triclinic BaB2SiS6 in P1 by PBEsol → lowest optical phonon at the zone centre (negative if imaginary) 80.74 cm⁻¹, mean electronic relative permittivity 6.220, long-wavelength refractive index (mean over directions) 2.494
triclinic Ag2TaAsO6 in P-1, using the Ag2VAsO6 cell parameters by r2SCAN → lowest optical phonon at the zone centre (negative if imaginary) 15.98 cm⁻¹, mean electronic relative permittivity 4.179, long-wavelength refractive index (mean over directions) 2.044
trigonal HfZrS3Te in P3m1, +1.5% equibiaxial strain in (0001) by rVV10 → lowest optical phonon at the zone centre (negative if imaginary) 24.81 cm⁻¹
trigonal Rb3BrI2 in P-3m1 by N12 → lowest optical phonon at the zone centre (negative if imaginary) 30.01 cm⁻¹, mean electronic relative permittivity 2.613, long-wavelength refractive index (mean over directions) 1.617, birefringence (extraordinary less ordinary index) -0.002
rhombohedral Ca4P2ClI in R-3m by PBEsol → lowest optical phonon at the zone centre (negative if imaginary) 53.69 cm⁻¹, mean electronic relative permittivity 5.997, long-wavelength refractive index (mean over directions) 2.449, birefringence (extraordinary less ordinary index) -0.172
tetragonal CdGeBi2 in I-42d by r2SCAN → lowest optical phonon at the zone centre (negative if imaginary) 14.72 cm⁻¹
A15 Nb3Rh, +1% equibiaxial strain in (111) by MACE-MPA-0 (machine-learned potential) → lowest optical phonon at the zone centre (negative if imaginary) 99.69 cm⁻¹
orthorhombic HgZnS2 in Pmn21 by r2SCAN → lowest optical phonon at the zone centre (negative if imaginary) 22.62 cm⁻¹, mean lattice thermal conductivity at 300 K 1.549 W/(m K)
monoclinic CoBr3 in C2/m, using the IrBr3 cell parameters by rVV10 → lowest optical phonon at the zone centre (negative if imaginary) 69.00 cm⁻¹
trigonal HfV2SiC4 in P3m1 by HSE06 → lowest optical phonon at the zone centre (negative if imaginary) 73.57 cm⁻¹
rhombohedral Ti2CoAl3 in R-3m by EAM (force field) (remark: doubtful: it relaxed to a cell whose proportions differ from the given one's by over 8%) → lowest optical phonon at the zone centre (negative if imaginary) -44.22 cm⁻¹
Ba2PdH4 in I4/mmm by WC → lowest optical phonon at the zone centre (negative if imaginary) 71.43 cm⁻¹
rhombohedral Ni2PtAg3Bi6 in R-3, +0.5% equibiaxial strain in (0001) by r2SCAN → lowest optical phonon at the zone centre (negative if imaginary) 54.45 cm⁻¹
CaFe2O4-type SrIn2O4, -1.6% equibiaxial strain in (001) by PBEsol → lowest optical phonon at the zone centre (negative if imaginary) 72.41 cm⁻¹, mean electronic relative permittivity 4.636, long-wavelength refractive index (mean over directions) 2.153
rhombohedral PbSb2S4 in R-3m by rVV10 → lowest optical phonon at the zone centre (negative if imaginary) 33.14 cm⁻¹
orthorhombic HgV2O6 in Amm2 by PBEsol → lowest optical phonon at the zone centre (negative if imaginary) 20.42 cm⁻¹
tetragonal In2SeCl4 in I4/mmm by PBEsol → lowest optical phonon at the zone centre (negative if imaginary) 19.21 cm⁻¹, mean electronic relative permittivity 4.918, long-wavelength refractive index (mean over directions) 2.218
TiO2-II in Pbcn, +1.8% shear strain between [001] and [100] by r2SCAN → lowest optical phonon at the zone centre (negative if imaginary) 147.0 cm⁻¹, mean electronic relative permittivity 6.695, long-wavelength refractive index (mean over directions) 2.587; vs measured: unstrained TiO2 (anatase, I41/amd): refractive index = 2.55 (powder); unstrained TiO2 (rutile, P42/mnm): electronic permittivity = 7.37 (weighted mean over directions)
rhombohedral Ge2BiSbS5 in R3m by rVV10 → lowest optical phonon at the zone centre (negative if imaginary) 29.23 cm⁻¹
KCu3S2 in P-3m1 by PBEsol → lowest optical phonon at the zone centre (negative if imaginary) 56.66 cm⁻¹, mean electronic relative permittivity 5.963, mean lattice thermal conductivity at 300 K 1.230 W/(m K), lattice thermal conductivity across the c axis at 300 K 1.585 W/(m K), lattice thermal conductivity along the c axis at 300 K 0.521 W/(m K), mean lattice thermal conductivity at 300 K with a single isotope of each element 1.236 W/(m K)
monoclinic Bi2OSe2 in C2/m by HSE06+D3(BJ) → lowest optical phonon at the zone centre (negative if imaginary) 39.52 cm⁻¹
rhombohedral MgGa2HfO6 in R3, uniaxial strain ∥ [11-20]: +2.4%, transverse dimensions constant by r2SCAN → lowest optical phonon at the zone centre (negative if imaginary) 135.9 cm⁻¹, mean electronic relative permittivity 3.977, long-wavelength refractive index (mean over directions) 1.994
orthorhombic Ba2ScO3 in Immm, uniaxial strain ∥ [001]: +1.5%, transverse dimensions constant by r2SCAN → lowest optical phonon at the zone centre (negative if imaginary) 80.66 cm⁻¹
BeZn3S2Se2 in Cmm2, +0.5% biaxial strain in the (001) plane by r2SCAN → lowest optical phonon at the zone centre (negative if imaginary) 83.44 cm⁻¹, mean electronic relative permittivity 5.743, long-wavelength refractive index (mean over directions) 2.397
Cd2Be2S3Se in Amm2, at 7.5 GPa by r2SCAN → lowest optical phonon at the zone centre (negative if imaginary) 41.58 cm⁻¹, mean electronic relative permittivity 5.678, long-wavelength refractive index (mean over directions) 2.383
trigonal CaCu2P2 in P-3m1 by PBEsol → lowest optical phonon at the zone centre (negative if imaginary) 87.69 cm⁻¹
tetragonal Au2InGaSe4 in I-42m by r2SCAN → lowest optical phonon at the zone centre (negative if imaginary) -32.74 cm⁻¹
orthorhombic Ta7Mo in Cmmm, -0.8% equibiaxial strain in (010) by r2SCAN → lowest optical phonon at the zone centre (negative if imaginary) 96.00 cm⁻¹
cubic ScZrRhCu in F-43m, under biaxial strain of +2.25% in the (001) plane, other dimensions fixed by PBEsol → lowest optical phonon at the zone centre (negative if imaginary) 67.95 cm⁻¹
orthorhombic TaW2Ti in Imm2 by MACE-MPA-0 (machine-learned potential) → lowest optical phonon at the zone centre (negative if imaginary) 126.1 cm⁻¹
LuYRu2Si2 in P4mm by PET-OMat-S (machine-learned potential) → lowest optical phonon at the zone centre (negative if imaginary) 95.62 cm⁻¹
CsRbBr2 in P4/mmm by PBEsol → lowest optical phonon at the zone centre (negative if imaginary) 42.90 cm⁻¹